{"formula": "Bi2Ti2O7", "sg": "Ima2", "xc": "r²SCAN + spin-orbit coupling", "spin-splitting energy ΔE (VB) [meV]": 6, "valence-band spin-splitting coefficient α [eV Å]": 0.05, "energy separation of the spin-split conduction bands [meV]": 10, "spin-splitting strength α in the conduction band [eV Å]": 0.19}
{"formula": "C16H13NO5", "sg": "P-1", "xc": "r²SCAN + spin-orbit coupling", "spin-splitting energy ΔE (VB) [meV]": 0.00, "valence-band spin-splitting coefficient α [eV Å]": 0.00, "energy separation of the spin-split conduction bands [meV]": 0.00, "spin-splitting strength α in the conduction band [eV Å]": 0.00}
{"formula": "NaCdGaF6", "sg": "P-31c", "xc": "r²SCAN + spin-orbit coupling", "spin-splitting energy ΔE (VB) [meV]": 0.00, "valence-band spin-splitting coefficient α [eV Å]": 0.00, "energy separation of the spin-split conduction bands [meV]": 0.00, "spin-splitting strength α in the conduction band [eV Å]": 0.00}
{"formula": "MgNbRuIn", "sg": "F-43m", "xc": "r²SCAN + spin-orbit coupling", "spin-splitting energy ΔE (VB) [meV]": 0.00, "energy separation of the spin-split conduction bands [meV]": 0.00, "spin-splitting strength α in the conduction band [eV Å]": 0.11}
{"formula": "Sr2BeO3", "sg": "Cmce", "xc": "r²SCAN + spin-orbit coupling", "spin-splitting energy ΔE (VB) [meV]": 0.00, "valence-band spin-splitting coefficient α [eV Å]": 0.00, "energy separation of the spin-split conduction bands [meV]": 0.00, "spin-splitting strength α in the conduction band [eV Å]": 0.00}
{"formula": "In2SiS3", "sg": "P-1", "xc": "r²SCAN + spin-orbit coupling", "spin-splitting energy ΔE (VB) [meV]": 0.00, "valence-band spin-splitting coefficient α [eV Å]": 0.00, "energy separation of the spin-split conduction bands [meV]": 0.00, "spin-splitting strength α in the conduction band [eV Å]": 0.00}
{"formula": "Y2Ag2SeS3", "sg": "Cm", "xc": "r²SCAN + spin-orbit coupling", "spin-splitting energy ΔE (VB) [meV]": 0.00, "valence-band spin-splitting coefficient α [eV Å]": 0.07, "energy separation of the spin-split conduction bands [meV]": 0.00, "spin-splitting strength α in the conduction band [eV Å]": 0.06}
{"formula": "RbKGeSe2S", "sg": "C2/m", "xc": "r²SCAN + spin-orbit coupling", "spin-splitting energy ΔE (VB) [meV]": 0.00, "valence-band spin-splitting coefficient α [eV Å]": 0.00, "energy separation of the spin-split conduction bands [meV]": 0.00, "spin-splitting strength α in the conduction band [eV Å]": 0.00}
{"formula": "NaGaOSe", "sg": "Pmc21", "xc": "r²SCAN + spin-orbit coupling", "spin-splitting energy ΔE (VB) [meV]": 0.00, "energy separation of the spin-split conduction bands [meV]": 0.00, "spin-splitting strength α in the conduction band [eV Å]": 0.09}
{"formula": "CaCF", "sg": "C2/m", "xc": "r²SCAN + spin-orbit coupling", "spin-splitting energy ΔE (VB) [meV]": 0.00, "valence-band spin-splitting coefficient α [eV Å]": 0.00, "energy separation of the spin-split conduction bands [meV]": 0.00, "spin-splitting strength α in the conduction band [eV Å]": 0.00}
{"formula": "La2ZrSe5", "sg": "Pnma", "xc": "r²SCAN + spin-orbit coupling", "spin-splitting energy ΔE (VB) [meV]": 0.00, "valence-band spin-splitting coefficient α [eV Å]": 0.00, "energy separation of the spin-split conduction bands [meV]": 0.00, "spin-splitting strength α in the conduction band [eV Å]": 0.00}
{"formula": "LiTlSnSe2", "sg": "C2/m", "xc": "r²SCAN + spin-orbit coupling", "spin-splitting energy ΔE (VB) [meV]": 0.00, "valence-band spin-splitting coefficient α [eV Å]": 0.00, "energy separation of the spin-split conduction bands [meV]": 0.00, "spin-splitting strength α in the conduction band [eV Å]": 0.00}